Simulation summary

1. tetragonal Ru-Pt-Pd compound RuPt4Pd (P4/mmm): r2SCAN DOS near EF (about ±0.4 eV) 1.254 states/eV per atom
2. monoclinic niobium vanadium antimonide (NbVSb4) (Cm), W_Nb defect, 1 in 6: PBEsol DOS near EF (about ±0.4 eV) 0.396 states/eV per atom